Crystal; Case; Functional; Remark; IIR per cell (E ⊥ surface) [km/mol]
α-cristobalite SiO2(101) with a single-silanol density of 4.9 nm⁻²; band of the S-H stretch of SH bonded to Hf (one mode per cell) at the reacting site after the step O-HfBr3* + H2S → O-HfBr2(SH)* + HBr (earlier: HfBr4 binds at O-H and loses Br as HBr), computational cell 1.6 nm² in area; rev-vdW-DF2; "not checked against measurements; the product may have lower forms"; 0.1